Simulation summary

1. Ag₃Ga (#187): PET-OMAD-S (machine-learned potential) (remark: without LO-TO splitting) highest phonon wavenumber at q = 0 (without LO–TO splitting) 183 cm^-1